With MACE-MPA-0 (machine-learned potential), we obtain for Fe-site Ni (NiFe) in FeNbB<sub>4</sub> (P6/mmm) (substituted fraction x = 1/4) (remark: doubtful: it relaxed to a cell whose proportions differ from the given one's by over 8%) a substitution energy E<sub>sub</sub> of 0.59 eV.
Calculations on a (110) film of DyS (t ≈ 8 Å, outermost Dy atoms replaced with Y) with DFT-r2SCAN (remark: doubtful: the cell isn't fully relaxed) yield a magnetization M of 0.96 Bohr magnetons per atom.